Simulation summary

(S4)(PF6)2 (P-1) was studied in r2SCAN, where its ΔEf equals -2.11 eV atom⁻¹.

Within r2SCAN, Gd3Rh2In4 (P-62m) is found to have a maximum on-site magnetic moment of 7.11 μ_B, a saturation magnetization of 0.00 T, an absolute DOS spin polarization at EF of 0.0 % and an energy advantage of parallel spin alignment over the best alternative arrangement of -2 meV per magnetic atom.